DFT results

Within MACE-MPA-0 (machine-learned potential), Sc2MoZn (P4/mmm) is found to have an E_form of -0.1 eV atom⁻¹. Cs₃LaIn₂S₆ (Cm) was studied in PET-OMat-S (machine-learned potential), where its modulus of rigidity (Hill average) equals 16.95 GPa, its VRH-averaged elastic modulus E equals 44.12 GPa, its ν (Hill average) equals 0.301, its isotropic aggregate VP equals 3.642 km s⁻¹, its transverse sound velocity vt of the polycrystalline aggregate equals 1.942 km s⁻¹ and its θD^el equals 208.9 K. Within r2SCAN+D3(BJ)-ATM, Cd₃Zn₃S₂Se₄ (P3m1) ([11̄00] axis strained uniaxially by +1.6%) is found to have a calculated band gap of 1.3 eV. La₃LuS₆ (P3m1) was studied in SCAN0, where its calculated minimum direct energy gap equals 4.077 eV. Within PET-OMat-S (machine-learned potential), KSrMgIn (F-43m) is found to have an E_form of 0.0 eV atom⁻¹. BaLa₂Ir (R3m) was studied in MACE-MPA-0 (machine-learned potential), where its E_form equals -0.5 eV atom⁻¹. Na₂Al₂OSe₃ (C2) was studied in HLE16, where its relative permittivity εr (electronic contribution, averaged over directions) equals 3.536 and its directionally averaged long-wavelength refractive index equals 1.880. NaLiSn2F6 (R3) was studied in PET-MAD-S 1.6 (machine-learned potential), where its min. optical phonon freq. at Γ (imag. as negative) equals 46.33 cm⁻¹.